DFT results

We ran DFT (PBEsol) on Ag₃Au₄ [Immm] (remark: without LO-TO splitting) and found that its highest-frequency Γ mode without LO–TO splitting is 160 cm-1. When PdPt₅ [C2/m] is calculated with HSE06 hybrid DFT, the computed energy band gap is 0.0 eV. We ran DFT (PBEsol) on AlZn₄Zr₅ [P4/mmm] and found that its ΔH_f is -0.3 eV atom⁻¹. When F₃Kr [P2₁/c] is calculated with PET-MAD-S 1.6+D3(BJ) (machine-learned potential), the atomic volume is 17 A^3/atom. We ran DFT (PBEsol) on AgGdO₂ [P6₃/mmc] and found that its ΔH_f is -2.3 eV atom⁻¹. When CoFe₂Ni₄ [Imm2] is calculated with DFT (PBEsol), the N(E) within ~0.2 eV of E_F is 0.963 states/eV per atom, the spin polarisation of the electronic states near the Fermi level is -63.76 % and the maximum site-projected spin moment is 2.632 μ_B. We ran GFN1-xTB (tight binding) on Al₂In₃P₅ [R3m] and found that its atomic volume is 24 A^3/atom. We ran PET-OMat-S (machine-learned potential) on Fe₅SiZn₂ [Cmmm] (remark: not the ground state) and found that its compression modulus is 144 GPa. We ran vdW-DF-cx on C₄H₉Cl₂F₃O₃PSeSb [P2₁/c] (at the lattice parameters of C₄H₉Cl₂F₃O₃PSSb) and found that its computed energy band gap is 3.2 eV. When As₂CaCu₂Sr [P3̄m1] (uniaxially strained by -0.75% along [0001]) is calculated with r2SCAN meta-GGA, the atomic volume is 21 A^3/atom. When Li2NiBr5 [Cm] is calculated with PBEsol+DMFT, the largest long-lived d-shell local moment in the paramagnetic state is 0.407 μ_B, the largest instantaneous d-electron local moment is 1.214 μ_B and the quasiparticle mass enhancement is 1.918. We ran HSE06 hybrid DFT on C₂Hf₂NV [Imm2] and found that its atomic volume is 11 A^3/atom. When K2LiMnH6 [P-3m1] is calculated with MS-B86bl, the maximum site-projected spin moment is 2.009 μ_B. When AsN2F5 [Immm] is calculated with GW (G₀W₀@HSE06), the computed minimum direct energy gap is 10.58 eV. When methane [I4̄3m] is calculated with PET-OMAD-S+D3(BJ) (machine-learned potential), the ΔH_f is -0.3 eV atom⁻¹. We ran LDA (VWN) on AsSb [Fm3̄m] (remark: doubtful: the k-mesh, or the interpolation on it, may be too coarse) and found that its N(E) within ~0.2 eV of E_F is 0.300 states/eV per atom and its mean Fermi speed is 7.290 10⁵ m/s. When Al₅Cu₆Nb [Cmmm] is calculated with PET-MAD-S 1.6 (machine-learned potential) (remark: doubtful: it relaxed to a cell whose proportions differ from the given one's by over 8%; without LO-TO splitting), the highest-frequency Γ mode without LO–TO splitting is 380 cm-1. We ran rVV10 on C₁₆H₆S₆ [C2/c] (pressure: 1.5 GPa) (remark: doubtful) and found that its effective mass of electrons is 2.37 m0. When CdPb₃Se₄ [I4/mmm] is calculated with r2SCAN meta-GGA, the computed energy band gap is 0.3 eV. We ran DFT (PBEsol) on Y2Pb [P4/nmm] (remark: doubtful: the average over energy may be far from the value at the Fermi level itself, and can even change the other way) and found that its N(E) within ~0.2 eV of E_F is 0.720 states/eV per atom. We ran MS1 on Ca₂Cu₄GeS₈Si [Amm2] and found that its effective mass of electrons is 0.33 m0. We ran WC on Cd₃Se₅TeZn₃ [P3m1] (biaxial ε_∥ = +0.8%, (0001) plane) and found that its effective mass of electrons is 0.07 m0. We ran r2SCAN meta-GGA on SnTe₅Zn₄ [Imm2] and found that its effective mass of electrons is 0.79 m0. We ran LDA+U on Ba₂NiO₆Pt [P3m1] (remark: doubtful) and found that its effective mass of electrons is 1.86 m0.